r²SCAN on r²SCAN+rVV10 geometries run on α-cristobalite SiO2(101) slab with single (Q3) silanols at a coverage of 4.9 nm⁻², C atom (in C3H8O2V; bonded to 3 H and C; one of 2 alike) of the adsorbed product of the step O-VO(OiPr)2* → O-VHO(OiPr)* + Me2C=O (earlier: VO(OiPr)3 binds at O-H and loses OiPr as iPrOH), coverage 0.61 per nm² (remark: the product may have lower forms) finished: Bader charge of C (ground state) = 0.01 e, Bader charge of C (with the core hole, counting its charge) = -1.11 e, adsorbate's gain of Bader electrons with the core hole (which overstates the charge transfer) = 0.09, range of the initial-state C 1s shifts over the like atoms (highest less lowest) = 0.08 eV
r²SCAN on r²SCAN+rVV10 geometries run on adsorbate-free Pd(111), C atom (in C6H14NSi; bonded to H, N and 2 C; one of 2 alike) of reacted SiH3(NiPr2) (split into C6H14NSi (on Pd) and 3 × H (on Pd)), coverage 0.95 per nm² (remark: other products may be lower) finished: Bader charge of C (ground state) = 0.38 e, range of the initial-state C 1s shifts over the like atoms (highest less lowest) = 0.08 eV
r²SCAN on r²SCAN+rVV10 geometries run on OH-terminated anatase TiO2(001) (4.7 terminal OH nm⁻²), C atom (bonded to 3 H and Ga; one of 3 alike) of intact adsorbed GaMe3, coverage 0.78 per nm² (remark: the real surface's full reconstruction is left out) finished: Bader charge of C (ground state) = -0.45 e, Bader charge of C (with the core hole, counting its charge) = -1.19 e, adsorbate's gain of Bader electrons with the core hole (which overstates the charge transfer) = 0.09, range of the initial-state C 1s shifts over the like atoms (highest less lowest) = 0.09 eV
r²SCAN on r²SCAN+rVV10 geometries run on hydroxylated α-Al2O3(0001) slab carrying 15.3 bridging OH groups per square nanometer of surface, C atom (in C4H13AlN; bonded to 3 H and N; one of 2 alike) of the adsorbed product of the step O-H* + AlH3(NEtMe2) → O-AlH2(NEtMe2)* + H2, coverage 0.73 per nm² (remark: the product may have lower forms) finished: Bader charge of C (ground state) = 0.30 e, Bader charge of C (with the core hole, counting its charge) = -0.80 e, adsorbate's gain of Bader electrons with the core hole (which overstates the charge transfer) = 0.08, range of the initial-state C 1s shifts over the like atoms (highest less lowest) = 0.11 eV
r²SCAN on r²SCAN+rVV10 geometries run on H-terminated Si(100)-(2×1) (one H per dimer atom), C atom (in C5H5Mn; bonded to H, 2 C and Mn; one of 5 alike) of the adsorbed product of the step Si-H* + MnCp2 → Si-Mn(C5H5)* + CpH, coverage 0.85 per nm² (remark: the product may have lower forms) finished: Bader charge of C (ground state) = -0.18 e, Bader charge of C (with the core hole, counting its charge) = -1.24 e, adsorbate's gain of Bader electrons with the core hole (which overstates the charge transfer) = 0.28
r²SCAN on r²SCAN+rVV10 geometries run on ZrO2(-111) (monoclinic, hydroxylated, bridging OH at 4.5 nm⁻²), C atom (bonded to O and Co; one of 2 alike) of intact adsorbed CoCp(CO)2, coverage 0.75 per nm² finished: Bader charge of C (ground state) = 0.95 e
DFT-r2SCAN run on 4H-silicon carbide, Ga–C complex (Ga(Si)–C(Si)), 4H polytype, charge -1, on the Si site with 4 C at 1.89 to 1.90 Å and the Si site with 4 C at 1.88 to 1.89 Å finished: Bader charge of C (one atom 3.1 Å from the defect's centre, the higher in value of 2 sorts there) = -2.06 e, Bader charge of Si (mean over 2 atoms 3.5 Å from the defect's centre) = 2.77 e, Bader charge of Si (one atom 3.9 Å from the defect's centre) = 2.79 e, Bader charge of Si (mean over 2 atoms 4.0 Å from the defect's centre) = 2.74 e, Bader charge of Si (one atom 4.1 Å from the defect's centre) = 2.77 e, Bader charge of Si (one atom 4.5 Å from the defect's centre) = 2.74 e
r²SCAN on r²SCAN+rVV10 geometries run on OH/H2O-terminated GaN(0001) (3:1, one adsorbate on each top Ga atom), C atom (in C2H6In; bonded to 3 H and In; one of 2 alike) of the adsorbed product of the step O-H* + InMe3 → O-InMe2* + CH4, coverage 0.95 per nm² (remark: the slab has an unscreened polarization field; the surface is metastable, as it has a lower form; the product may have lower forms) finished: Bader charge of C (ground state) = -0.38 e, Bader charge of C (with the core hole, counting its charge) = -1.20 e, adsorbate's gain of Bader electrons with the core hole (which overstates the charge transfer) = 0.13
r²SCAN on r²SCAN+rVV10 geometries run on bare diamond(100), with symmetric dimers (2×1), surface C atom (bonded to 3 C, and to Mo of the adsorbate; level with the adsorbate-free surface's top heavy atom; one of 2 alike) beside intact adsorbed MoO2Cl2, coverage 0.99 per nm² (remark: partly dissociated, with a bond stretched by over 18%) finished: Bader charge of C (ground state) = -0.21 e, Bader charge of C (with the core hole, counting its charge) = -1.06 e, range of the initial-state C 1s shifts over the like atoms (highest less lowest) = 0.24 eV
r²SCAN on r²SCAN+rVV10 geometries run on adsorbate-free W(110), C atom (bonded to 2 H, N and C; one of 2 alike) of intact adsorbed SiMe3(NEt2), coverage 0.88 per nm² finished: Bader charge of C (ground state) = 0.34 e, Bader charge of C (with the core hole, counting its charge) = -0.75 e, adsorbate's gain of Bader electrons with the core hole (which overstates the charge transfer) = 0.46
r²SCAN on r²SCAN+rVV10 geometries run on a-Si2N2O with 1.7 NH2/nm², 3.4 OH/nm² and 3.4 NH/nm², C atom (bonded to 3 H and O; one of 4 alike) of intact adsorbed Hf(OMe)4, coverage 0.85 per nm² (remark: one small patch, and a learned potential made the glass; the surface is metastable, as it has a lower form) finished: Bader charge of C (ground state) = 0.49 e, Bader charge of C (with the core hole, counting its charge) = -0.56 e, adsorbate's gain of Bader electrons with the core hole (which overstates the charge transfer) = 0.08, range of the initial-state C 1s shifts over the like atoms (highest less lowest) = 0.28 eV
r²SCAN on r²SCAN+rVV10 geometries run on pristine monoclinic HfO2(-111), C atom (in C2H6N; bonded to 3 H and N; one of 2 alike) of the adsorbed product of the step Ta(NMe2)5 → Ta(NMe2)4* + NMe2*, coverage 0.76 per nm² (remark: the product may have lower forms) finished: Bader charge of C (ground state) = 0.43 e, Bader charge of C (with the core hole, counting its charge) = -0.72 e, adsorbate's gain of Bader electrons with the core hole (which overstates the charge transfer) = 0.20, range of the initial-state C 1s shifts over the like atoms (highest less lowest) = 0.19 eV
r²SCAN on r²SCAN+rVV10 geometries run on adsorbate-free Cu(111), C atom (in C6H14N; bonded to 3 H and C; one of 4 alike) of the adsorbed product of the step SiH3(NiPr2) → SiH3* + NiPr2*, coverage 1.14 per nm² (remark: the product may have lower forms) finished: Bader charge of C (ground state) = 0.00 e, Bader charge of C (with the core hole, counting its charge) = -1.09 e, adsorbate's gain of Bader electrons with the core hole (which overstates the charge transfer) = 0.51, range of the initial-state C 1s shifts over the like atoms (highest less lowest) = 0.09 eV
r²SCAN on r²SCAN+rVV10 geometries run on bare InAs(110), C atom (in C6H18HfN3; bonded to 3 H and N; one of 6 alike) of the adsorbed product of the step Hf(NMe2)4 → Hf(NMe2)3* + NMe2*, coverage 0.64 per nm² (remark: the product may have lower forms) finished: Bader charge of C (ground state) = 0.36 e, Bader charge of C (with the core hole, counting its charge) = -0.75 e, adsorbate's gain of Bader electrons with the core hole (which overstates the charge transfer) = 0.16, range of the initial-state C 1s shifts over the like atoms (highest less lowest) = 0.44 eV
r²SCAN on r²SCAN+rVV10 geometries run on pristine C54 TiSi2(001), C atom (in C6H18N3Ti; bonded to 3 H and N; 5.1 Å above the adsorbate-free surface's top heavy atom; one of 5 alike) of reacted TiCp(NMe2)3 (split into C6H18N3Ti (on Si and Ti) and C5H5 (on Ti)), coverage 0.64 per nm² (remark: the thin slab distorts; the surface is metastable, as it has a lower form; other products may be lower) finished: Bader charge of C (ground state) = 0.36 e, range of the initial-state C 1s shifts over the like atoms (highest less lowest) = 0.24 eV
r²SCAN on r²SCAN+rVV10 geometries run on bare (110) face of GaAs, C atom (in C2H6Al; bonded to 3 H and Al; C-Al 1.95 Å) of the adsorbed product of the step AlMe3 → AlMe2* + Me*, coverage 0.74 per nm² (remark: the product may have lower forms) finished: Bader charge of C (ground state) = -0.74 e, Bader charge of C (with the core hole, counting its charge) = -1.38 e, adsorbate's gain of Bader electrons with the core hole (which overstates the charge transfer) = 0.21
r²SCAN on r²SCAN+rVV10 geometries run on adsorbate-free Ru(0001), C atom (bonded to 3 H and C; one of 6 alike) of intact adsorbed 2,2,6,6-tetramethyl-3,5-heptanedione (enol), coverage 0.63 per nm² finished: Bader charge of C (ground state) = -0.05 e, Bader charge of C (with the core hole, counting its charge) = -1.11 e, adsorbate's gain of Bader electrons with the core hole (which overstates the charge transfer) = 0.51, range of the initial-state C 1s shifts over the like atoms (highest less lowest) = 0.60 eV
r²SCAN on r²SCAN+rVV10 geometries run on wurtzite ZnO(10-10) bearing 11.9 F per nm² after fluorination, C atom (bonded to H and 2 O) of intact adsorbed HCOOH, coverage 0.75 per nm² (remark: the surface is metastable, as it has a lower form; at best metastable, as a reacted form is lower; less sure, as electrons probably drifted into a level that the hole pulls down) finished: Bader charge of C (with the core hole, counting its charge) = 0.49 e, adsorbate's gain of Bader electrons with the core hole (which overstates the charge transfer) = 0.40
r²SCAN on r²SCAN+rVV10 geometries run on OH-terminated bixbyite In2O3(111) with a bridging OH density of 3.4 nm⁻², C atom (in C6H18N3Sn; bonded to 3 H and N; one of 6 alike) of the adsorbed product of the step O-H* + Sn(NMe2)4 → O-Sn(NMe2)3* + HNMe2, coverage 0.56 per nm² (remark: the product may have lower forms) finished: Bader charge of C (ground state) = 0.28 e, Bader charge of C (with the core hole, counting its charge) = -0.80 e, adsorbate's gain of Bader electrons with the core hole (which overstates the charge transfer) = 0.18, range of the initial-state C 1s shifts over the like atoms (highest less lowest) = 0.28 eV
r²SCAN on r²SCAN+rVV10 geometries run on bare (111) face of Cu2O, C atom (in C2H5; bonded to 3 H and C) of reacted GaEt3 (split into C4H10Ga (on O) and C2H5CuO (with CuO from the slab, with no bond to the surface)), coverage 0.81 per nm² (remark: another termination may be more stable; the surface is metastable, as it has a lower form; includes a rearrangement of the slab; other products may be lower) finished: Bader charge of C (ground state) = 0.07 e, Bader charge of C (with the core hole, counting its charge) = -1.11 e, adsorbate's gain of Bader electrons with the core hole (which overstates the charge transfer) = 0.19
r²SCAN on r²SCAN+rVV10 geometries run on bare TiN(100), C atom (in C2H6N; bonded to 3 H and N; one of 2 alike) of the adsorbed product of the step SiH(NMe2)3 → SiH(NMe2)2* + NMe2*, coverage 0.86 per nm² (remark: the program warned about the relaxation's electronic state; the product may have lower forms) finished: Bader charge of C (ground state) = 0.41 e
r²SCAN on r²SCAN+rVV10 geometries run on hydroxylated (0001) surface of hexagonal La2O3 with 10.0 OH groups per nm², C atom (in C9H24HfN3; bonded to 3 H and C; one of 3 alike) of the adsorbed product of the step O-H* + Hf(NEtMe)4 → O-Hf(NEtMe)3* + HNEtMe, coverage 0.83 per nm² (remark: one of several forms of this termination; the surface is metastable, as it has a lower form; the product may have lower forms; a little less sure, as it converged slowly) finished: Bader charge of C (with the core hole, counting its charge) = -1.07 e, adsorbate's gain of Bader electrons with the core hole (which overstates the charge transfer) = 0.13
r²SCAN on r²SCAN+rVV10 geometries run on bare Pt(111), C atom (bonded to O and 2 C, and to Pt of the surface) of intact adsorbed acetylacetone (enol), coverage 0.94 per nm² finished: Bader charge of C (ground state) = 0.57 e, Bader charge of C (with the core hole, counting its charge) = -0.45 e, adsorbate's gain of Bader electrons with the core hole (which overstates the charge transfer) = 0.94
r²SCAN on r²SCAN+rVV10 geometries run on adsorbate-free Co(0001), C atom (bonded to 3 H and N; one of 6 alike) of intact adsorbed SiH(NMe2)3, coverage 1.19 per nm² (remark: at best metastable, as a reacted form is lower; the hole is probably overscreened in this small cell) finished: Bader charge of C (with the core hole, counting its charge) = -0.74 e, adsorbate's gain of Bader electrons with the core hole (which overstates the charge transfer) = 0.45